Compound; Case; Functional; Remark; Number of contacts from film N to electrode Sr, normalized by interface area [per nm²]; Smallest interatomic separation between film-side N and electrode-side Sr [Å]; Average N–Sr contact length (N in the film, Sr in the electrode) [Å]
shorted capacitor of (0001)-oriented wurtzite-type AlN with (001)-oriented, SrO-terminated SrMoO3 electrodes; 8 cation planes thick, cubic perovskite SrMoO3 strained to fit the film, single domain, at the interface that the polarization points toward; r²SCAN+rVV10; "not checked against measurements; an electrode reconstructed; an interface reacted"; 1.3; 3.15; 3.15